HSE06 on r²SCAN+rVV10 geometries predicts that hexagonal WS2 (2H, P63/mmc) with 6.25% I occupancy of the S site (2.3×10²¹ I atoms/cm³) (bulk layered crystal, periodic array of neutral dopants, at the undoped r2SCAN+rVV10 lattice, no spin-orbit coupling) (remark: not checked against measurements; its carriers are neither clearly free nor bound) has an energy of the conduction valley at 0.25 of the way from K to H relative to the band edge (undoped host) of 0.125 eV.